Within r2SCAN+rVV10, the reaction Ge-O-H* + Hf(NMe2)4 → Ge-O-Hf(NMe2)3* + HNMe2 (next cycle's ligand exchange; following O-H* + GeCl4 → O-GeCl3* + HCl and then O-GeCl3* + H2O → O-GeCl2(OH)* + HCl and then O-GeCl2(OH)* + H2O → O-GeCl(OH)2* + HCl and then O-GeCl(OH)2* + H2O → O-Ge(OH)3* + HCl; the grafted Ge is bonded to one O of the surface) on α-cristobalite SiO2(101) with 4.9 single silanols per nm² (1.63 nm² cell) (remark: not checked against measurements; includes a rearrangement after desorption; other bonds change too) is found to have an energy of desorption of the gaseous product of 0.01 eV.